DFT results

## In3AsSb2(11-20) surface (P3m1, No. 156), 4.5 Å thick film
DFT-PBEsol results
ionization potential: 4.91 eV

## SiS2, (110) film, about 10 Å thick, with Te for the outermost S
DFT-PBE results
ionization potential: 5.78 eV

## Mg4ZnO5(110) surface (I4/m, No. 87), 18.9 Å thick film
DFT-PBEsol results
ionization potential: 4.77 eV

## SbVC2 (R3m, No. 160), sheet, 3 ML
SCAN results
remark: doubtful
ionization potential: 5.78 eV